Simulation summary

Task: estimate the RPBE//r2SCAN+rVV10 result for the reaction Al(CH3)2* → AlCH3* + CH3* (decomposition of an adsorbed fragment; the group's CH3 moves to a surface Ge atom that is three or more bonds from its site, and its Al atom bonds to a surface Ge atom that is bonded to its site) at neighbouring atoms of two dimers in one row (Ge-Al(CH3)2 and Ge-CH3) on otherwise clean Ge(001)-2×1 (2.56 nm² cell) (remark: r2SCAN+rVV10 missed its lab check on barriers; a higher saddle may lie on the way; may be too high, as neighbouring dimers tilt alike at a saddle; the surface rearranged as it relaxed).
Answer: activation barrier relative to an intermediate 0.67 eV and reverse barrier from an intermediate 0.66 eV

Task: estimate the r2SCAN+rVV10 result for a W atom (bonded to 4 N, and to N of the surface) of intact adsorbed W(NtBu)2(NMe2)2 on TaN(100) (cubic, clean, distorted) (θ = 0.65 nm⁻²) (remark: the thin slab distorts; the surface is metastable, as it has a lower form; at best metastable, as a reacted form is lower; a bond of the surface opens).
Answer: minimum W–N bond length 1.79 Å, W-N bond length (max) 2.23 Å, bond length between adsorbate W and surface N 1.94 Å and height along the surface normal, measured from the adsorbate-free slab's topmost heavy atom 2.0 Å